Q: What does r²SCAN+rVV10 shifted to the HSE06 gap give for C10H12N2O2S (space group P-1)?
A: The energy at which direct absorption first reaches 1 per micrometre is 4.54 eV, the computed absorption onset energy minus bandgap is 0.18 eV, the energy at which direct absorption first reaches 10 per micrometre is 4.76 eV, the direct-transition absorption coefficient α(589 nm) is 0.00 per μm and the limiting efficiency of a 0.5-micrometre-thick solar cell based on the direct absorption spectrum is 0.0 %.